Computed values

We ran HSE06 on silicon substituted for carbon near the interface of SiO2 with the (1-100) face of 4H-SiC (at a depth of 2.1 Å in the 4H-SiC from interface 2, site bound to 4 Si) (remark: one site in one model; a metastable level; includes a wider rearrangement of the stack; its rebonding leaves an atom further out short of a bond; not converged with the cell's size; its depth differs with its charge; this method missed its lab check) and found that its +4/+3 CTL referenced to the 4H-SiC VBM is 0.31 eV, its +4/+3 ionization level below the CBM of 4H-SiC is 2.83 eV, its ε(+4/+3) − E_VBM, a-SiO2 is 2.80 eV and its E_CBM(a-SiO2) − ε(+4/+3) is 4.67 eV. We ran HSE06 on carbon substituted for silicon near the interface of Al2O3 with the (0001) face of 4H-SiC (Si-terminated (0001) 4H-SiC/Al2O3 interface 1, site 3.4 Å from it on the 4H-SiC side, bonded to 4 C) (remark: one site in one model; one charge is only metastable; this method missed its lab check) and found that its -1/-2 CTL referenced to the 4H-SiC VBM is 3.15 eV, its -1/-2 ionization level below the CBM of 4H-SiC is -0.01 eV, its ε(-1/-2) − E_VBM, a-Al2O3 is 4.70 eV and its E_CBM(a-Al2O3) − ε(-1/-2) is 0.74 eV.